compound	space group	system	theory	strain averaged over the two transverse directions [%]
4H-Ag	-	uniaxially strained by -0.75% along [1-100]	GGA-PBEsol	0.234
barium zirconium titanium oxide (Ba2ZrTiO6)	P4/mmm, tetragonal	uniaxially strained by -2% along [110]	GGA-PBE	0.491
hafnium niobium aluminum carbide (HfNbAlC)	P-3m1, trigonal	uniaxially strained by +1.5% along [0001]	r²SCAN	-0.340
indium aluminum phosphide (In5AlP6)	P-4m2, tetragonal	uniaxially strained by +1.2% along [001]	GGA-PBE	-0.416
In2CoNiBi2 intermetallic	R3m, rhombohedral	uniaxially strained by +1.5% along [0001]	GGA-PBEsol	-0.576
Al2AsSb	P-4m2, tetragonal	uniaxially strained by -1% along [110]	GGA-PBEsol	0.338
TiHfCN	R3m	-1.5% uniaxial strain along [0001]	GGA-PBEsol	0.350
indium gallium oxide (In3GaO6)	R3, rhombohedral	uniaxially strained by -2.4% along [0001]	GGA-PBE	0.587
PbGeC2	P-4m2	+1% uniaxial strain along [110]	GGA-PBEsol	-0.292
LaPt5 intermetallic	P6/mmm, hexagonal	uniaxially strained by -0.8% along [1-100]	r²SCAN	0.261
Sc3AlN4	P4/mmm	+1.2% uniaxial strain along [110]	GGA-PBEsol	-0.251
RuIn3 intermetallic	P4_2/mnm, tetragonal	uniaxially strained by -3% along [110]	GGA-PBE	0.926
hafnium zirconium carbide (Hf3ZrC4)	R-3m, rhombohedral	uniaxially strained by -0.75% along [0001]	GGA-PBE	0.158
Ga2SeS	P-6m2, hexagonal	uniaxially strained by -1% along [1-100]	PBE+D3(BJ)	0.229
Pd3P2S8	P-3m1, trigonal	uniaxially strained by +3% along [1-100]	PBE+D3(BJ)	-0.750
Pb3SiGe4	P3m1, trigonal	uniaxially strained by +0.75% along [1-100]	GGA-PBEsol	-0.194
In2GaN2As	P3m1, trigonal	uniaxially strained by +1% along [0001]	GGA-PBE	-0.258
barium strontium titanium oxide (Ba2SrTi3O9)	P4/mmm, tetragonal	uniaxially strained by -1% along [001]	GGA-PBE	0.262
Ba3Sn2 intermetallic	P4_32_12, tetragonal	uniaxially strained by +0.5% along [001]	r²SCAN	-0.134
anatase-type SnO2	I4_1/amd, tetragonal	uniaxially strained by +1% along [001]	LDA	-0.307
cadmium indium aluminum oxide (CdInAlO4)	R3m, rhombohedral	uniaxially strained by -2% along [11-20]	GGA-PBEsol	0.661
ScIn2AlO6	R3	+2% uniaxial strain along [0001]	GGA-PBEsol	-0.449
V3Sb2Se3	P-62m, hexagonal	uniaxially strained by +2.4% along [0001]	GGA-PBEsol	-0.510
covellite CuS	P63/mmc	+3.6% uniaxial strain along [0001]	GGA-PBE	-0.388
PbGe7	P3m1	+2.4% uniaxial strain along [1-100]	GGA-PBE	-0.510
zinc tin nitride (ZnSnN2)	P-6m2, hexagonal	uniaxially strained by +2% along [1-100]	GGA-PBEsol	-0.713
Li4TaBiNb2O12	R3, rhombohedral	uniaxially strained by -1.5% along [0001]	GGA-PBEsol	0.434
HfN	P63/mmc	+1.2% uniaxial strain along [0001]	GGA-PBEsol	-0.227
strontium aluminum silicide (SrAl2Si2)	P-3m1, trigonal	uniaxially strained by +2% along [0001]	GGA-PBEsol	-0.328
TiRuIrAl intermetallic	P4mm, tetragonal	uniaxially strained by +1% along [110]	GGA-PBEsol	-0.244
β-Cu2HgI4	-	uniaxially strained by +2.4% along [110]	GGA-PBE	-0.583
Al8BC5	R-3m, rhombohedral	uniaxially strained by +0.8% along [0001]	GGA-PBEsol	-0.139